Simulation summary

Task: estimate the r2SCAN+rVV10 result for the reaction O-Zr(C5H5)(NMe2)2* + H2O2 → O-Zr(C5H5)(NMe2)(OOH)* + HNMe2 (co-reactant's ligand exchange; following O-H* + ZrCp(NMe2)3 → O-Zr(C5H5)(NMe2)2* + HNMe2; the grafted Zr is bonded to one O of the surface) on α-cristobalite SiO₂(101) surface with 4.9 single silanol groups/nm² (simulation box cross-sectional area: 1.63 nm2) (remark: this method missed its lab check on barriers; a barrierless path may exist; a lower path may exist).
Answer: ΔE‡ relative to the adsorbed reactants 0.01 eV, E(TS) − E(separated reactants) -0.53 eV, backward activation energy from the adsorbed product complex 0.89 eV and effective barrier with desorption included (largest climb from any state to a later one along the reaction path) 0.71 eV

Task: estimate the HSE06-D3(BJ)//r2SCAN+rVV10 with a ωB97M-V cluster correction result for the reaction InCl3(g) → InCl2* + Cl* (dissociative adsorption) at the two atoms of one dimer (bare Ge and bare Ge) on otherwise hydrogen-covered germanium (001)-(2×1) surface (slab model with a 2.56 nm² lateral cell) (remark: r2SCAN+rVV10 missed its lab check on barriers; a higher saddle may lie on the way; no saddle was found).
Answer: Ea from the start of the path 0.11 eV